DFT results

* w-BN (P6_3mc, #186), -2.4% [1-100] uniaxial strain: LDA CBM effective mass 0.41 mₑ
* ordered Ga0.8Al0.2P (Imm2, #44), (001) plane strained biaxially by -1.2%: revPBE+D3(BJ) CBM effective mass 0.34 mₑ